First-principles data

Q: What does LDA give for SnGe3RuP4 (space group P1) (remark: doubtful: it includes the strain energy of another functional's geometry)?
A: The alloy formation enthalpy from the P1 parent compounds Ge4RuP4 and Sn4RuP4 is 32.17 meV/atom.